- MgCd₃SSe₃(11-20) slab [R3m], 8.5 Å film: PBEsol EA 4.22 eV
- CdZn₅O₆ [P3m1], neutral lithium interstitial (Liᵢ), 36-atom cell, from the pure elements: MACE-MPA-0 (machine-learned potential) formation enthalpy -0.39 eV
- β-cristobalite silica [I-42d], neutral vacancy on the silicon sublattice (VSi), under +1% of biaxial strain in the (001) plane, 24-atom cell, O-rich: MACE-MPA-0 (machine-learned potential) formation enthalpy 7.25 eV
- rutile titanium dioxide [P4₂/mnm], neutral vacancy on the oxygen sublattice (VO), under -1% of biaxial strain in the (001) plane, 48-atom cell: HSE06 calculated largest gap near E_F 2.636 eV, calculated HOMO-LUMO gap 0.000 eV, net μ_spin per cell 2 μB, max. atomic spin moment m_s 0.277 μB; vs measured: undoped TiO2 (rutile, P42/mnm): band gap = 3.05 eV (298 K)
- bismuth telluride, sheet: TPSS EA 4.45 eV
- SbNbTe₄ [P2/m], niobium-site tin (SnNb), 1 in 4: PBEsol electronic density of states near the Fermi level (within about 0.4 eV) 0.515 states/eV per atom
- Zn₂CdHg₃Te₆(010) slab [Cm], 6.7 Å film: PBEsol γ_surf 0.20 J m-2
- ThBi₂(100) slab [P4/nmm], 11.3 Å film: r2SCAN+SOC (remark: doubtful: it includes the strain energy of another functional's geometry) γ_surf 0.87 J m-2
- Cd₃Zn₂S₃TeSe [P1]: PET-OMAD-S (machine-learned potential) v_t (polycrystal) 1.997 km/s, Debye temperature from elastic constants 229.6 K
- ordered InAs₀.₆Sb₀.₄(100) slab [Imm2], 9.0 Å film: PBE average nearest-neighbour interatomic distance 2.703 Å, slab thickness between the outermost nuclei 7.683 Å, minimum distance between any two atoms 2.655 Å
- 2H-molybdenum ditelluride [P6₃/mmc], sheet, 1 layer: rev-vdW-DF2 average nearest-neighbour interatomic distance 2.736 Å, thickness t measured between outermost atomic centres 3.632 Å, a-axis lattice constant 3.544 Å
- Ag₂In₃ [P-3m1]: vdW-DF-cx (remark: doubtful: it includes the strain energy of another functional's geometry) enthalpy of formation 0.05 eV atom⁻¹
- RuCuAl₄ [I422], neutral copper on the ruthenium site (CuRu), 24-atom cell, from the pure elements: PBEsol formation enthalpy 1.22 eV
- Mg₂GeSiN₄ [Pc], neutral silicon on the germanium site (SiGe), 32-atom cell, from the pure elements: MACE-MPA-0 (machine-learned potential) formation enthalpy -2.37 eV
- Na₄HgP₂ [R-3m], phosphorus-site germanium (GeP), 1 in 8: PET-OMat-S (machine-learned potential) substitutional energy 1.42 eV
- TiGeO₄ [I4₁/a]: PBEsol volume per atom 9.4 A^3/atom
- BST50 [R3m]: PBEsol volume per atom 12.3 A^3/atom
- MnFePtNi [P4mm]: rev-vdW-DF2 magnetization M 1.81 μ_B/atom
- LiCuH₂(110) slab [I-42d], 4.5 Å film: PBE+D3(BJ) EA 2.54 eV
- Fe₃Ni₄ [R3m]: EAM (force field) G_VRH 54.85 GPa, aggregate Young's modulus Y (VRH) 146.4 GPa, elastic constant C11 268.9 GPa, elastic constant C12 104.9 GPa, elastic constant C13 72.24 GPa, elastic constant C33 291.2 GPa
- ordered Sn₀.₅Ge₀.₅ [P3m1]: r2SCAN a-axis lattice constant 4.329 Å, c 7.113 Å
- ZrSi₄GeN₈ [I-4], neutral vacancy on the nitrogen sublattice (VN) (next to 2 Si), 28-atom cell, from the pure elements: PBE formation enthalpy 2.95 eV
- YSc₂AlN₄ [P2/m]: MACE-MPA-0 (machine-learned potential) bulk modulus B_0 193 GPa
- In6Se5S [Cm], sheet, 2 layers: PBE+D3 calculated band-gap energy 1.06 eV
- bismuth disulfide(001) slab [C2/m], 4.4 Å film: r2SCAN γ_surf 0.12 J m-2
- beta-copper(I) tetraiodomercurate(II) [I-42m], (101) surface, 16.7 Å film: PBEsol γ_surf 0.16 J m-2
- gallium(III) telluride(010) slab [Cc], 12.9 Å film: PBEsol+D3 (remark: doubtful: it includes the strain energy of another functional's geometry) γ_surf 0.45 J m-2
- ZrMoTe₄ [P2₁/m], zirconium-site tantalum (TaZr), 12.5% Ta: rVV10 a-axis lattice constant 6.594 Å, unit-cell edge length b 3.725 Å, c 14.15 Å, avg. dopant–NN distance (6 neighbors) 2.845 Å, atomic volume change ΔΩ/Ω_0 -0.532 %
- Ga₃Al₃As₂Sb₄ [P1]: r2SCAN+rVV10 calculated largest gap near E_F 0.236 eV, calculated HOMO-LUMO gap 0.236 eV
- Sc2AlIn3N6 [P2/m]: PET-OMat-S (machine-learned potential) Debye temperature from elastic constants 583.3 K
- In₃GaAs₂Sb₂(010) slab [Cm], 11.0 Å film: r2SCAN calculated minimum vertical band gap 0.769 eV
- HfNbIr₂O₈ [C2/m], oxygen-site nitrogen (NO) (next to 1 Hf and 2 Ir), 6.25% N: vdW-DF2 electronic density of states near the Fermi level (within about 0.4 eV) 0.258 states/eV per atom